DFT results

Ga dangling bond (backed by three N) with added H near the interface of Al2O3 on Al0.25Ga0.75N(0001), in the Al₀.₂₅Ga₀.₇₅N, 0.8 Å away from interface 1 with Al₂O₃, gallium face (0001); r2SCAN meta-GGA (remark: one site in one model; a lower structure may be missing; the passivant doesn't stay bonded at the defect; the defect moves or rebonds away from this site; the same calculation in HSE06 missed its lab check); +2/0 CTL relative to the Al₀.₂₅Ga₀.₇₅N VBM 0.87 eV
N vacancy near the interface of Si₃N₄ on the polar faces of Al₀.₂₅Ga₀.₇₅N, depth 0.8 Å in Al₀.₂₅Ga₀.₇₅N, interface 2 = N-polar (0001̄) Al₀.₂₅Ga₀.₇₅N meeting Si₃N₄, 3 Ga + 1 Si nearest neighbours; TASK (remark: one site in one model; the same calculation in HSE06 missed its lab check); +3/+1 CTL relative to the Al₀.₂₅Ga₀.₇₅N VBM 0.23 eV; +1/0 CTL relative to the Al₀.₂₅Ga₀.₇₅N VBM 2.50 eV; 0/-1 CTL relative to the Al₀.₂₅Ga₀.₇₅N VBM 2.65 eV